First-principles data

With ωB97M-V//r2SCAN+rVV10, we obtain for the reaction O-H* + HfCp(NMe2)3 → O-Hf(C5H5)(NMe2)2* + HNMe2 (HfCp(NMe2)3 = (cyclopentadienyl)tris(dimethylamido)hafnium) at a full inhibitor layer of benzotriazole (bound by benzotriazole + OH* → C6H4N3* + H2O; 2.1 per nm²), less one molecule per cell, on amorphous SiO₂ with 4.1×10¹⁴ OH/cm² (surface cell area 1.45 nm²) (remark: not checked against measurements; from a constrained structure, not a true saddle; one patch of a glass that a learned potential made; the reference layer relaxed to a lower form; the slab has a lower form) an apparent activation energy relative to the separated reactants of -1.06 eV and a TS energy on the inhibited surface relative to that on the uninhibited surface, each at its best site of 0.65 eV.
With r2SCAN+rVV10 on rev-vdW-DF2 geometries, we obtain for an ordered monolayer of the phosphonic acid C6H6F9O3P (R-PO(OH)2 → RPO3H* + H*, R = 1H,1H,2H,2H-perfluorohexyl, H* on a surface anion) on bare Cu2O(111) (remark: not checked against measurements; a non-stoichiometric surface may be more stable; a small difference, which magnifies errors; at one density or more, a proton has passed between the heads, so the equation gives their average form; at one density or more, includes a rearrangement of the surface; at one density or more, protons moved, so the layer isn't quite the equation's product) an energy change per molecule added on taking the packing density from 1.61 to 2.15 per nm² (negative if energy is released) of -3.5 eV.
With r2SCAN+rVV10, we obtain for a top In atom (originally bonded to 6 F) carrying 3 Cl (the surface has 3 F fewer) on InF₃ (01-12) (1.17 nm² supercell) (remark: a state may be metastable) a Bader atomic charge of In of 1.99 e, a total Bader charge on the ligands of -1.71 e, a Δz of the In atom (positive outward) of 0.52 angstrom, a d_min(In–surface) of 2.09 angstrom and a number of surface bonds retained by the In atom of 3.
Calculations on the perovskite modification of CaTiO₃ ((001)-oriented film under +1% epitaxial strain, P1 symmetry, pseudocubic axes a ≤ b, monodomain at 0 K and fixed strain) with r2SCAN+rVV10 with PBEsol's Born charges and ε∞ (remark: this method missed its lab check; functionals disagree on how polar it is; the cell is polar, so this may be a frozen ferroelectric's response; r2SCAN+rVV10 overestimates undoped CaTiO3's permittivity) yield a static relative permittivity ε_r (lowest principal value) of 150, a principal static dielectric constant ε_2 (ε_1 ≤ ε_2 ≤ ε_3) of 160 and a max. principal static k-value of 379.
With ωB97M-V//ωB97X-D3(BJ), we obtain for the gas-phase dissociation SiCl3(NHtBu)⁺ → SiCl2(NHtBu)⁺ + Cl (remark: not checked against measurements) a dissociation energy at 0 K of 2.50 eV.
With transition-state theory on r2SCAN+rVV10, we obtain for the reaction [C6H6N]* + MoO2Cl2 → Cl* + [C6H6N]MoO2Cl at a full inhibitor layer of aniline (bound by aniline + OH* → C6H6N* + H2O; 4.2 per nm²) on amorphous HfO2 with 6.7 OH per nm² (1.19 nm² cell, gas at 10 Pa) (remark: not checked against measurements; an unconfirmed saddle; one patch of a glass that a learned potential made; with estimated vibrations) a log10 A (s⁻¹), reaction from the adsorbed state, 400 °C of 10.7 and a log10 of the surface reaction rate constant relative to the adsorbed state, k in s⁻¹, T = 400 °C of 5.9.
Calculations on a free-standing ZrO₂ slab (parent phase: polar orthorhombic Pca21, orientation: (001), cation layers: 6) (polarization axis c, -3% applied biaxial strain, 1 OH⁻ bound to the positively poled surface and as many H⁺ to the negatively poled one per 25 Å² cell) with r2SCAN on r2SCAN+rVV10 geometries (remark: not checked against measurements; rough, as the bare film leaves this phase) yield a reaction energy ΔE per +/− charge pair deposited on the surfaces of the adsorbate-free slab, with H₂O as reactant (negative if downhill) of -0.149 eV.
Calculations on an In atom (with a share of the trapped electrons; neighbours O at 2.08, 2.12, 2.19, 2.20 and 2.34 Å; nearest metal Ga at 3.07 Å; 2.19 Å from the defect) at an O vacancy holding one H (charge -1; as H on metal; the missing O was bonded to 3 In; nearest metals In at 1.5 Å, In at 2.2 Å, Ga at 2.5 Å, In at 2.7 Å and In at 3.5 Å) in amorphous In-Ga-Zn oxide (In:Ga:Zn = 3:1:2) with HSE06 ΔSCF on r2SCAN geometries (remark: not checked against measurements; a learned potential made the glass; it may ionize in a larger cell; metals trap two of the electrons, and in HSE06 such forms are almost never as stable as charge +1; includes a lasting rearrangement of the glass; without the cell's charged background, about 0.2 eV higher per unit of positive charge) yield an In 3d core-level shift (CLS) from the mean In binding energy in the pristine film of -0.23 eV.
With r2SCAN+rVV10//rev-vdW-DF2, we obtain for the reaction Ti(NH2)CpCl3* → TiCpCl3* + NH2* on N/Ti-terminated TiN(100) (remark: this method puts whole depositions too far uphill) a reaction energy with each species adsorbed separately of 1.26 eV.
Calculations on the (La_Al–V_O) defect complex in α-Al₂O₃ (charge 0, atom: O with 4 Al at 1.88 to 2.10 Å and 1 La at 2.78 Å, 2.6 Å from the defect) with PBEsol ΔSCF on r2SCAN geometries (remark: such values missed their lab check) yield an O 1s XPS chemical shift relative to the defect-free host of -0.02 eV.
Calculations on the aqueous cleavage of the Si-O bond of Si(OH)3-OCH3 (a cluster model of deposited SiO2) by OH⁻ (1 M etchant, 3 more waters treated explicitly, associative channel) with ωB97M-V/C-PCM//B3LYP-D4 (remark: this method missed its lab check; the change with temperature is unreliable) yield a log10 k (Eyring, per bond, k in s⁻¹, 80 °C, 1 M etchant) of 5.9.
Calculations on interstitial Ni in wurtzite BeO in P63mc (in the growth that favours it most, with chemical potentials relative to the elements of 0 eV for Ni) with r2SCAN with HSE06 band edges (remark: a lower state may be missing; an unsure finite-size correction; not checked against measurements) yield a ΔE_f(q = +3) with the Fermi energy at the VBM of -0.83 eV and a ΔE_f(q = +2) with the Fermi energy at the VBM of -0.23 eV.
Calculations on an O atom (bonded to 1 In and 3 Ga; 2.64 Å from the defect) at an O vacancy holding one H (charge -1; as H on metal; the missing O was bonded to 1 In and 3 Ga; nearest metals In at 2.0 Å, Ga at 2.1 Å, Ga at 2.2 Å, Ga at 2.4 Å and Ga at 3.2 Å) in a-InGaO (In:Ga = 1:2) with r²SCAN (remark: not checked against measurements; a learned potential made the glass; metals trap two of the electrons, and in HSE06 such forms are almost never as stable as charge +1; without the cell's charged background, about 0.2 eV higher per unit of positive charge; with the core hole its sign may differ) yield an O 1s binding energy shift in the initial-state approximation, relative to the O mean in the pristine film of -0.17 eV and an initial-state chemical shift of the O 1s XPS binding energy from the same atom's defect-free value of -0.09 eV.
With HSE06+rVV10 on r2SCAN+rVV10 geometries, we obtain for one Mg atom on free-standing monolayer h-BN with a Stone-Wales defect (where it lands from above, in a periodic sheet of 72 atoms) (remark: the atom heals the defect) an E_HOMO vs. vacuum level on the side with the atom of -4.99 eV and an absolute LUMO level on the vacuum scale, atom side of -1.70 eV.
With HISS, we obtain for a vacancy of In next to a vacancy of O in InGaZnO4 in P2/m (with its cations ordered, on the In site with 6 O neighbours at a mean 2.19 Å and the O site with 3 In + 1 Zn neighbours at a mean 2.12 Å, net spin 1 μB at charge 0 and 0 μB at charge -1) (remark: such values missed their lab check) a PL FWHM (0 K, electron capture, initial charge 0) of 0.53 eV.
With HSE06, we obtain for V_Ge in Ge (ground-state configuration in each charge state) (remark: the spin is unsure) a relaxation volume for q = -2, E_F at the VBM of -18.3 Å³, a relaxation volume ΔV_rel of the -2 charge state, Fermi energy at the conduction band edge of -34.5 Å³, a lower bound over defect orientations of the formation energy change per unit tensile biaxial strain in the (001) plane, charge -2, Fermi level at VBM of 66 meV/%, a largest (most positive) strain derivative of the formation energy among defect orientations, (001) biaxial tension, charge state -2, Fermi level at the valence band maximum of 190 meV/%, a strain derivative of the defect formation energy for uniaxial stress along [110] (tensile strain positive), charge state -2, E_F at the VBM, minimum over defect orientations of 32 meV/% and a max ∂E_form/∂ε for [110] uniaxial stress, tension positive, maximum taken over orientations, charge state q = -2, ε_F = VBM of 93 meV/%.
Calculations on a surface Si atom (bonded to H and 3 Si; 0.3 Å below the adsorbate-free surface's top heavy atom) beside reacted HI (split into I (on Si) and H (on Si)) on clean Si(100)-p(2×2) with buckled dimers (θ = 0.85 nm⁻²) with r2SCAN+rVV10 (remark: other products may be lower) yield a bond length d(Si-H) of 1.49 angstrom, a min. Si-Si bond distance of 2.36 angstrom and a longest Si–Si bond length of 2.41 angstrom.
Calculations on SiCl₃(ads) → SiCl₂(ads) + Cl(ads) on Si-terminated C54-phase TiSi₂(111) with optB88-vdW//rev-vdW-DF2 (remark: not checked against measurements) yield a reaction energy with each species adsorbed separately of 0.14 eV.
With HSE06 on r2SCAN geometries, we obtain for a Zn atom (neighbours O at 1.84, 1.85 and 1.93 Å; nearest metal Zn at 2.78 Å; 4.46 Å from the defect) at an O vacancy (charge +1; the missing O was bonded to 5 Zn; nearest metals Zn at 2.2 Å, Zn at 2.2 Å, Zn at 2.3 Å, Zn at 2.4 Å and Zn at 2.7 Å) in amorphous Ga-Zn oxide (Ga:Zn = 1:5) (remark: not checked against measurements; a learned potential made the glass; it may ionize in a larger cell; the isotropic part lacks core polarization; this form is never the stable one in HSE06) a ⁶⁷Zn isotropic hf coupling of 13.2 MHz, a principal value of A(⁶⁷Zn) with the smallest magnitude of 12.2 MHz, a ⁶⁷Zn hyperfine tensor eigenvalue of second-largest magnitude of 12.9 MHz and a largest-magnitude ⁶⁷Zn A-tensor principal component of 14.4 MHz.
With RPBE//rev-vdW-DF2, we obtain for the reaction Al(Me-amd)* → Al* + Me-amd* on Ru(0001) (Me-amd: N,N'-dimethylacetamidinate) an activation barrier relative to the adsorbed reactant of 0.39 eV.
Calculations on the reaction N-H* + Hf(NO3)4 → N-Hf(NO3)3* + HNO3 on amorphous Si3N4 with 4.3 NH2 and 4.3 NH per nm² (1.16 nm² cell, gas at 10 Pa) with transition-state theory on optB88-vdW//r2SCAN+rVV10 (remark: not checked against measurements; its edge-sharing tetrahedra may be unusually reactive; one patch of a glass that a learned potential made; the slab has a lower form) yield a k_B T² d ln k_des/dT for the gaseous product at 250 °C of 0.44 eV and a log10(k_des/s⁻¹) of the gaseous product at 250 °C of 12.7.
With LAK on r2SCAN geometries, we obtain for an O atom (bonded to 1 In, 1 Ga and 1 Zn; 3.10 Å from the defect) at an O vacancy (charge 0; the missing O was bonded to 1 In, 1 Ga and 2 Zn; nearest metals Zn at 1.5 Å, Ga at 1.7 Å, In at 1.9 Å, Zn at 2.6 Å and Zn at 3.6 Å) in amorphous In-Ga-Zn oxide (In:Ga:Zn = 2:1:2) (remark: such values missed their lab check; a learned potential made the glass) a ¹⁷O C_Q of 3.52 MHz.
Calculations on Ag impurity in WC in P-6m2 (chemical-potential range limited by precipitation of the pure elements or by vacancies forming spontaneously, without other compounds as competing phases) with PBEsol on r2SCAN geometries (remark: the same calculation in r2SCAN missed its lab check) yield an equilibrium activation energy for diffusion by the W vacancy mechanism, relative to its most stable site (W-rich limit) of 9.68 eV and an equilibrium activation energy for diffusion by the W vacancy mechanism, relative to its most stable site (C-rich limit) of 9.19 eV.
With HSE06 on r2SCAN geometries, we obtain for a Zn atom (bonded to 4 O; 2.55 Å from the defect) at interstitial H (charge -1; as a hydroxyl; nearest metals Ga at 2.4 Å, Zn at 2.5 Å, In at 3.1 Å, Ga at 3.4 Å and Zn at 3.7 Å) in amorphous In-Ga-Zn oxide (In:Ga:Zn = 1:3:2) (remark: such values missed their lab check; a learned potential made the glass; it may ionize in a larger cell; metals trap two of the electrons, and in HSE06 such forms are almost never as stable as charge +1) a zinc-67 quadrupolar coupling C_Q of 16.6 MHz.